Simulation summary

We ran binary-encounter-Bethe (BEB) theory on G0W0 levels//ωB97X-D3(BJ) on gaseous Zn(NMe2)2 (name: bis(dimethylamido)zinc) (remark: not checked against measurements) and found that its Maxwellian EII rate coefficient at kT_e = 2 eV is 8.8e-16 m³/s, its Maxwellian EII rate coefficient at kT_e = 3 eV is 5.4e-15 m³/s, its Maxwellian EII rate coefficient at kT_e = 5 eV is 2.9e-14 m³/s and its Maxwellian EII rate coefficient at kT_e = 10 eV is 1.4e-13 m³/s. When an O atom (bonded to 3 Ga at 1.82 to 2.15 Å) in amorphous InGaO_x (In/Ga = 1/2) (non-defective cell, melt-quench realization 6) is calculated with r²SCAN (remark: such values missed their lab check; a learned potential made the glass), the ¹⁷O quadrupolar coupling constant C_Q is 5.69 MHz and the η (EFG) is 0.56.